DFT results

- Li2ThGeSe4 in P2/m: DFT-HSE06 calculated minimum direct band gap 1.88 eV, bandgap calculated with spin–orbit coupling (SOC) 1.53 eV, calculated smallest direct gap including spin–orbit coupling (SOC) 1.88 eV